Computed values

compound  symmetry  system  functional  remark  result
ordered Cs2PdTe0.5Se1.5  Pm  -  r2SCAN  -  ΘD (elastic) 141.8 K
Hf7PdN8  P1  pair arrangement: intermediate  HSE12s  doubtful: it includes the strain energy of another functional's geometry  pair binding energy (negative = bound) -0.546 eV